| compound | system | functional | remark | vacancy formation energy of Ru [eV] |
|---|---|---|---|---|
| Ru self-diffusion along the coincidence interface of Ru(0001) with two sheets of graphene | matched at 13:16 surface cells, rotated by 13.9°, graphene strained by -1% and -1% | r2SCAN+rVV10 | the same calculation in r2SCAN missed its lab check; an idealized interface; not relaxed in its magnetic state | 1.18 |